Computed values

crystal	space group	case	functional	remark	result
Ga$_{2}$NP	No. 115	uniaxial ε_[100] = -3.6%, ε$_{⊥}$ = 0	PET-MAD-S 1.6 (machine-learned potential)	-	energy relative to the unstrained structure 14.91 meV per atom; stress along the uniaxial loading direction (positive for tension) -8.632 GPa
Sc$_{2}$GeSiO$_{7}$	No. 8	under biaxial strain of +1.6% in the (001) plane	PBE	doubtful: it includes the strain energy of another functional's geometry	energy relative to the unstrained structure -2.881 meV per atom